Calculated properties

1. AlSc2N3(0 0 1) surface (Immm), 4.6 Å film: DFT-PBEsol vacuum work function 3.26 eV
2. ZnSe, (10-10)-oriented film, about 10 Å thick: GLLB-SC calculated Eg^dir 3.049 eV
3. Ge2Sb2Te5 (Cm), neutral native Ge interstitial, 36-atom cell, from the pure elements: r²SCAN+rVV10 (remark: doubtful: it includes the strain energy of another functional's geometry) formation energy E_f 0.19 eV
4. CuAuSb2 (P-3m1): DFT-PBE cell volume per atom 22.0 Å³/atom
5. PbBi (P4/mmm), (110) surface, 12.5 Å film: r²SCAN+SOC (remark: doubtful) DOS near EF (about ±0.2 eV) 0.538 states/eV per atom
6. InAlAsSb (R3m), (11-20) surface, 8.7 Å film: HSEsol E_vac − E_CBM 3.88 eV
7. Zn4Mg2S3Te3(0 1 0) surface (Cm), 18.5 Å film: HSE06@PBE calculated Eg^dir 2.167 eV
8. anatase TiO2 (I41/amd), Hf substituting for Ti, 1 in 10: MACE-MPA-0 (machine-learned potential) substitutional energy -1.44 eV